When the (100) facet of MgZn2S2Te in Imm2 (4.0 Å thin film) is calculated with r²SCAN+D4, the electron affinity (EA) is 3.04 eV.

When Ba6Au3Sb2As in Immm is calculated with HSE, the bulk modulus B is 34 GPa.

When MgZnBiSbN4 in Pc is calculated with HSE, the volume is 14.8 Å³/atom.

When NiCuAl3 intermetallic in R3m is calculated with EAM (force field) (remark: doubtful: it relaxed to a cell whose proportions differ from the given one's by over 8%), the volume is 14.7 Å³/atom.

When Ga6P5Sb in Cm is calculated with MACE-MPA-0 (machine-learned potential), the formation energy is -0.24 eV/atom.

When an As-for-P substitution in GaPO2S2 in P1 (1 out of 6) is calculated with MACE-MPA-0 (machine-learned potential), the substitution energy E_sub is 2.30 eV.

When a sheet of MnPtSe4 in C2/m (2 layers) is calculated with TM (remark: not the ground state), the maximum spin magnetic moment on a single atom is 3.072 μ_B.

We ran r²SCAN on a neutral Co-on-P antisite in Ta4CoP in I422 (24-atom cell, from the pure elements) and found that its defect formation energy is 2.51 eV.

We ran r²SCAN on barium hafnium selenide (BaHfSe3) in Cmcm and found that its electron effective mass m* is 0.26 m_e.

When Sr substituting for Mo in MgMoN2 in P63/mmc (1 in 8) is calculated with HSE (remark: doubtful), the total magnetization of the cell is 2.222 μ_B and the maximum spin magnetic moment on a single atom is 0.407 μ_B.

When a slab cut parallel to the (001) plane of ScGe (scandium monogermanide) (≈10-Å-thick layer) is calculated with HSE, the calculated energy gap is 0.00 eV.

When PtSn2 intermetallic in P21/c is calculated with r²SCAN, the lattice parameter a is 6.918 Å, the cell parameter along the b axis is 6.608 Å, the c is 6.905 Å, the ρ is 10.28 g/cc, the mean NN distance is 2.670 Å and the β (conventional cell) is 117.8 degrees.

We ran r²SCAN on a neutral Al vacancy in Ti3Cu2Al intermetallic in P4/mmm (24-site supercell) and found that its average outward movement of the atoms coordinating the defect site is -0.007 Å and its largest displacement magnitude among host-lattice atoms is 0.063 Å.

We ran r²SCAN on the (100) facet of Sr2Pt2Al3 intermetallic in C2/m (9.7 Å thin film) and found that its density of states within about 0.2 eV of the Fermi energy is 0.499 states/eV per atom.

We ran HSE on a Ti-for-In substitution in fluorite-type AuIn2 (1 out of 16) and found that its density of states within about 0.4 eV of the Fermi energy is 0.341 states/eV per atom.

When Sc5NiAg4 intermetallic in P4/mmm is calculated with SOGGA (remark: doubtful: it includes the strain energy of another functional's geometry), the formation energy is -0.30 eV/atom.